DFT results

Compound; Space group; System; Method; Remark; Result
isolated slab of 5 cation layers cleaved from bulk brookite TiO₂ parallel to (010); -; bare slab, Miller indices for a 9.2 × 5.4 × 5.1 Å cell; one-shot HSE06 on r2SCAN+rVV10 orbitals and geometries; not checked against measurements; surface energy per unit area (mean of both faces) 0.91 J m⁻²
the reaction CH3CH2CH3* → CH3CH2CH2* + H* on Si-terminated tetragonal MoSi2(112); -; -; harmonic transition-state theory on RPBE//rev-vdW-DF2; -; "log10 of the reverse rate constant in s⁻¹ at 300 °C, per site at unit coverages -5.5; log10 of the reaction probability per incident gas molecule at 300 °C -18.1"
In-Ga-Zn oxide (amorphous, 5:1:3 metal atomic ratio); -; "In atom (bonded to 6 O; 3.76 Å from the defect) at interstitial H (charge -1; as H on metal; nearest metals Zn at 1.7 Å, In at 2.0 Å, In at 3.0 Å, Zn at 3.1 Å and In at 3.5 Å)"; HSE06 on r2SCAN geometries; "such values missed their lab check, which had only other elements; a learned potential made the glass; usually not the lowest form at this charge"; quadrupole coupling constant C_Q of ¹¹⁵In 227 MHz
fcc La; #225; structure optimized with r2SCAN; DFT-PBEsol; "the structure isn't fully relaxed; the lattice has imaginary phonons at 295 K in one or more functionals"; average carrier speed at the Fermi level 4.48 ×10⁵ m/s
amorphous-phase Hf₂Si₂O₅N₂; -; reaction Si-N + H2O → Si-OH + H-N of one molecule with one Si-N bond, at one 1.69 Å bond picked as typical, with the attacked Si bonded to 3 O and 1 N, and the leaving N to 2 Si and 1 Hf at angles of 121° and 139° to the bond, before the molecule comes; r2SCAN+rVV10; a learned potential made the glass; "net charge on the attacked Si by Bader partitioning 3.21 e; leaving N Bader charge -2.10 e"
bilayer of MoSSe (S-Mo-Se from the bottom) on MoSSe (Se-Mo-S from the bottom) sliding from AbA BcB to AbA CaC stacking; -; atomic planes listed from the bottom, A/B/C for anions and a/b/c for cations; rev-vdW-DF2; "not checked against measurements; sensitive to the choice of valence shells"; "interlayer adhesion energy 22.72 meV Å⁻²; activation energy for interlayer sliding 17.74 meV per unit cell; sliding energy barrier per unit area 1.966 meV Å⁻²; maximum interlayer shear stress 534 MPa"
Ge–O bond cleavage in GeF₃-OGe(OH)₃ (a cluster model of GeO₂) by F⁻ in aqueous solution; -; with 3 extra explicit water molecules and 1 M etchant, via an associative route other than the lowest route identified; ωB97M-V/C-PCM//B3LYP-D4; "this method missed its lab check; rough, as a constrained structure stands in for a saddle"; largest free energy barrier at 25 °C measured from the reactants or any preceding minimum 37.1 kJ mol⁻¹
hydroxylated m-HfO₂(1̄11) (2.3 terminal OH nm⁻², 2.3 bridging OH nm⁻²); -; reaction O-H* + AlMe3 → O-AlMe2* + CH4 (first ligand exchange), 1.31 nm² simulation cell; RPBE//r2SCAN+rVV10; r2SCAN+rVV10 missed its lab check on barriers; "energy barrier measured from the adsorbed state 0.52 eV; transition-state energy relative to the separated reactants 0.29 eV; E_b,rev referenced to the adsorbed products 2.10 eV"
interstitial-type H defect near the interface of a monoclinic HfO₂(001) layer on non-crystalline SiO₂; -; inside the monoclinic HfO₂ layer, 4.7 Å away from interface 1, 1-fold coordinated by O at charge +1 and 3-fold by Hf at charge -1; DFT-HSE06; "one site in one model; a metastable level; the H stays a proton, with its electrons on the stack's own atoms; this method missed its lab check"; "ε(+1/0) − E_VBM (monoclinic HfO₂) 5.33 eV; (+1/0) defect level below E_C of monoclinic HfO₂ 0.35 eV; (+1/0) charge transition level above the VBM of amorphous SiO₂ 5.89 eV; E_c − E(+1/0), amorphous SiO₂ 1.58 eV; ε(0/-1) − E_VBM (monoclinic HfO₂) 2.74 eV; (0/-1) defect level below E_C of monoclinic HfO₂ 2.94 eV"
Sb_2 supported on single-layer h-BN; -; lowest-lying isomer found, unreacted with the support; DFT-PBEsol; the same calculation in r2SCAN+rVV10 missed its lab check; "energy per atom to break the cluster up completely into isolated adatoms on the surface 1.75 eV; detachment energy of one atom to an isolated adatom 3.50 eV; cluster binding energy per atom with respect to atoms in vacuum (> 0 if bound) 1.80 eV"
reaction C₅F₁₂(g) + e⁻ → CF₃CF₂CFCF₂CF₃⁻(g) + F(g); -; parent molecule: perfluoropentane; B2GP-PLYP-D3(BJ)//ωB97X-D3(BJ); not checked against measurements; thermochemical onset at 0 K 2.02 eV
α-quartz SiO₂; #154; Cr replacing Si; DFT-HSE06; this method missed its lab check; lower limit of the stable charge states -2 e